Simulation summary

formula	system	method	remark	log10 of the equilibrium constant at 25 °C
formation of [Te(H₂PO₄)(OH)₃] and H₂O from [TeO(OH)₂(H₂O)] and H₃PO₄ in aqueous solution	ligand, in any protonation state: phosphate	r2SCAN-D4/SMD//B3LYP-D4 with no outer waters	not checked against measurements, and ωB97M-V/SMD's mean absolute error on binding constants is 9.3 log units	4.0
formation of [Hf(C₆H₅O)(OH)₃(H₂O)₂] and H₂O from [Hf(OH)₄(H₂O)₂] and C₆H₆O in aqueous solution	ligand, in any protonation state: phenolate	PBE0-D3(BJ)/SMD//B3LYP-D4 with 12 explicit outer waters	not checked against measurements, and ωB97M-V/SMD's mean absolute error on binding constants is 2.5 log units	2.0
aqueous reaction [Sb(OH)₆]⁻ + C₆H₈O₇ → [Sb(C₆H₅O₇)(OH)₃]⁻ + 3 H₂O	ligand, in any protonation state: citrate	PBE0-D3(BJ)/SMD//B3LYP-D4 with no outer waters	not checked against measurements, and ωB97M-V/SMD's mean absolute error on binding constants is 9.3 log units	12.8
the aqueous equilibrium [TaO(OH)3(H2O)2] + C6H15NO3 ⇌ [Ta(C6H12NO3)(OH)2] + 4 H2O	ligand, in any protonation state: triethanolamine	DLPNO-CCSD(T)/CBS//B3LYP-D4 plus ωB97M-V/SMD solvation with no outer waters	not checked against measurements, and ωB97M-V/SMD's mean absolute error on binding constants is 9.3 log units	14.0